DFT results

- orthorhombic Mn3P (space group Cmcm): HSE06 hybrid DFT (remark: not the ground state) DOS within ~0.2 eV of E_F 0.466 states/eV per atom, spin polarization ratio near the Fermi energy -38.38 %, maximum site-projected spin moment 3.920 μ_B
- orthorhombic Fe2CoNi3 (space group Cmmm), (100) slab, 3.5 Å slab: r2SCAN meta-GGA avg. NN distance r_NN 2.390 Å, distance between the top and bottom atomic planes of the slab 1.923 Å, min. internuclear distance 2.387 Å